Computed values

According to MACE-MPA-0 (machine-learned potential), RhPt5Ni4 in P4/mmm has a modulus of rigidity (Hill average) of 87.07 GPa, a Hill-averaged Young's modulus of 231.6 GPa, an elastic constant C11 of 361.8 GPa, an elastic constant C12 of 143.8 GPa, an elastic constant C13 of 188.5 GPa and an elastic constant C33 of 282.2 GPa. According to MACE-MPA-0 (machine-learned potential), Co2Ag2Cu in R3m has a modulus of rigidity (Hill average) of 46.46 GPa, a Hill-averaged Young's modulus of 124.2 GPa, an elastic constant C11 of 232.2 GPa, an elastic constant C12 of 121.3 GPa, an elastic constant C13 of 65.36 GPa and an elastic constant C33 of 193.3 GPa. At the PET-OMat-S (machine-learned potential) level, Ca2MgPt4Ge3 in P-4m2 shows a modulus of rigidity (Hill average) of 22.28 GPa, a Hill-averaged Young's modulus of 62.08 GPa, an elastic constant C11 of 116.3 GPa, an elastic constant C12 of 67.83 GPa, an elastic constant C13 of 97.37 GPa and an elastic constant C33 of 156.9 GPa. At the DFT (PBEsol) level, CaYPTe in R3m (on the lattice of CaLaPTe) shows a modulus of rigidity (Hill average) of 31.41 GPa, a Hill-averaged Young's modulus of 74.71 GPa, an elastic constant C11 of 83.94 GPa, an elastic constant C12 of 17.71 GPa and an elastic constant C13 of 20.66 GPa. According to EAM (force field), Fe7Pt in Cmmm has a modulus of rigidity (Hill average) of 82.00 GPa, a Hill-averaged Young's modulus of 214.7 GPa, an isotropic Poisson ratio (VRH) of 0.309, a polycrystalline longitudinal elastic wave velocity vl of 5.372 km/s, a transverse sound velocity vt of the polycrystalline aggregate of 2.823 km/s and a θD from elastic constants of 412.6 K. At the PET-OMat-S (machine-learned potential) level, FeNi2B in Pnma shows a modulus of rigidity (Hill average) of 71.18 GPa, a Hill-averaged Young's modulus of 192.6 GPa, an isotropic Poisson ratio (VRH) of 0.353, a polycrystalline longitudinal elastic wave velocity vl of 6.265 km/s, a transverse sound velocity vt of the polycrystalline aggregate of 2.989 km/s and a θD from elastic constants of 471.1 K. At the MACE-MPA-0 (machine-learned potential) level, Mg3Hg5S8 in R3m shows a modulus of rigidity (Hill average) of 16.16 GPa, a Hill-averaged Young's modulus of 43.88 GPa, an elastic constant C11 of 80.53 GPa, an elastic constant C12 of 41.25 GPa, an elastic constant C13 of 34.31 GPa and an elastic constant C33 of 82.35 GPa. According to MACE-MPA-0 (machine-learned potential), Ba4CaO5 in I4/m has a modulus of rigidity (Hill average) of 37.35 GPa, a Hill-averaged Young's modulus of 94.25 GPa, an elastic constant C11 of 117.4 GPa, an elastic constant C12 of 41.53 GPa, an elastic constant C13 of 38.83 GPa and an elastic constant C33 of 120.6 GPa. According to PET-OMAD-S (machine-learned potential), Cd4HgZnS6 in P3m1 has a modulus of rigidity (Hill average) of 17.25 GPa, a Hill-averaged Young's modulus of 47.29 GPa, an elastic constant C11 of 82.49 GPa, an elastic constant C12 of 50.73 GPa, an elastic constant C13 of 45.51 GPa and an elastic constant C33 of 102.6 GPa. At the SevenNet-0 (machine-learned potential) level, Li3CoC4 in Immm shows a modulus of rigidity (Hill average) of 31.52 GPa, a Hill-averaged Young's modulus of 80.56 GPa, an isotropic Poisson ratio (VRH) of 0.278, a polycrystalline longitudinal elastic wave velocity vl of 6.216 km/s, a transverse sound velocity vt of the polycrystalline aggregate of 3.448 km/s and a θD from elastic constants of 530.6 K. According to r2SCAN meta-GGA, palladium diphosphide in Pa-3 has a modulus of rigidity (Hill average) of 99.58 GPa, a Hill-averaged Young's modulus of 245.4 GPa, an elastic constant C11 of 342.6 GPa, an elastic constant C12 of 57.98 GPa and an elastic constant C44 of 78.14 GPa. According to DFT (PBEsol), spinel-type lithium molybdate has a modulus of rigidity (Hill average) of 38.08 GPa, a Hill-averaged Young's modulus of 97.00 GPa, an elastic constant C11 of 106.2 GPa, an elastic constant C12 of 54.11 GPa and an elastic constant C44 of 49.09 GPa. According to DFT (PBEsol), K2Li2HfS4 in C2/m (same cell size and shape as K2Li2HfSe4) has a modulus of rigidity (Hill average) of 14.86 GPa, a Hill-averaged Young's modulus of 35.80 GPa, an isotropic Poisson ratio (VRH) of 0.204, a polycrystalline longitudinal elastic wave velocity vl of 3.575 km/s and a transverse sound velocity vt of the polycrystalline aggregate of 2.179 km/s. According to PET-OMat-S (machine-learned potential), MgK2SiTeSe3 in Cm has a modulus of rigidity (Hill average) of 10.06 GPa, a Hill-averaged Young's modulus of 25.62 GPa, an isotropic Poisson ratio (VRH) of 0.273, a polycrystalline longitudinal elastic wave velocity vl of 3.050 km/s, a transverse sound velocity vt of the polycrystalline aggregate of 1.704 km/s and a θD from elastic constants of 182.5 K. According to r2SCAN meta-GGA, KHSe in P2_1/m (same cell size and shape as RbHSe) has a modulus of rigidity (Hill average) of 4.43 GPa, a Hill-averaged Young's modulus of 10.97 GPa, an isotropic Poisson ratio (VRH) of 0.237, a polycrystalline longitudinal elastic wave velocity vl of 2.396 km/s and a transverse sound velocity vt of the polycrystalline aggregate of 1.406 km/s. According to PET-OMat-S (machine-learned potential), CuAuBiSn2 in P3m1 has a modulus of rigidity (Hill average) of 12.60 GPa, a Hill-averaged Young's modulus of 35.12 GPa, an elastic constant C11 of 73.58 GPa, an elastic constant C12 of 50.82 GPa, an elastic constant C13 of 49.08 GPa and an elastic constant C33 of 57.25 GPa. According to MACE-MPA-0 (machine-learned potential), Ta7Pt6 in R-3m has a modulus of rigidity (Hill average) of 80.83 GPa, a Hill-averaged Young's modulus of 217.4 GPa, an elastic constant C11 of 387.7 GPa, an elastic constant C12 of 188.7 GPa, an elastic constant C13 of 144.3 GPa and an elastic constant C33 of 372.6 GPa. At the DFT (PBEsol) level, Ag2MgSnSTe3 in Cc shows a modulus of rigidity (Hill average) of 12.89 GPa, a Hill-averaged Young's modulus of 35.11 GPa, an isotropic Poisson ratio (VRH) of 0.362, a polycrystalline longitudinal elastic wave velocity vl of 3.331 km/s, a transverse sound velocity vt of the polycrystalline aggregate of 1.549 km/s and a θD from elastic constants of 167.3 K. At the PET-OMat-S (machine-learned potential) level, Sc3Ru4Zn in R-3m shows a modulus of rigidity (Hill average) of 53.19 GPa, a Hill-averaged Young's modulus of 142.2 GPa, an elastic constant C11 of 220.0 GPa, an elastic constant C12 of 110.6 GPa, an elastic constant C13 of 105.2 GPa and an elastic constant C33 of 225.7 GPa. At the SevenNet-l3i5 (machine-learned potential) level, Sc6Zn6SnPb2 in C2/m shows a modulus of rigidity (Hill average) of 25.12 GPa, a Hill-averaged Young's modulus of 67.91 GPa, an isotropic Poisson ratio (VRH) of 0.352, a polycrystalline longitudinal elastic wave velocity vl of 4.047 km/s, a transverse sound velocity vt of the polycrystalline aggregate of 1.935 km/s and a θD from elastic constants of 239.8 K. At the PET-OMAD-S (machine-learned potential) level, Cu3VS4 in I-42m shows a modulus of rigidity (Hill average) of 19.29 GPa, a Hill-averaged Young's modulus of 54.16 GPa, an elastic constant C11 of 112.6 GPa, an elastic constant C12 of 86.35 GPa, an elastic constant C13 of 84.34 GPa and an elastic constant C33 of 110.9 GPa. At the DFT (PBEsol) level, tetragonal β-bismuth(III) oxide shows a modulus of rigidity (Hill average) of 29.52 GPa, a Hill-averaged Young's modulus of 66.10 GPa, an elastic constant C11 of 55.23 GPa, an elastic constant C12 of 12.87 GPa and an elastic constant C13 of 10.73 GPa. In the lab, Bi2O3 (β (tetragonal)) shows a Young's modulus of 90 GPa (490 nm film on fused quartz, (021) oriented, nanoindentation). At the MACE-MPA-0 (machine-learned potential) level, ScVCu4Ga2 in P4/mmm (remark: not the ground state) shows a modulus of rigidity (Hill average) of 35.06 GPa, a Hill-averaged Young's modulus of 94.55 GPa, an elastic constant C11 of 167.0 GPa, an elastic constant C12 of 44.38 GPa, an elastic constant C13 of 98.96 GPa and an elastic constant C33 of 118.7 GPa. According to MACE-MPA-0 (machine-learned potential), Fe3Co4Mn3 in P3m1 has a modulus of rigidity (Hill average) of 82.23 GPa, a Hill-averaged Young's modulus of 208.0 GPa, an elastic constant C11 of 283.5 GPa, an elastic constant C12 of 120.1 GPa, an elastic constant C13 of 53.12 GPa and an elastic constant C33 of 307.8 GPa.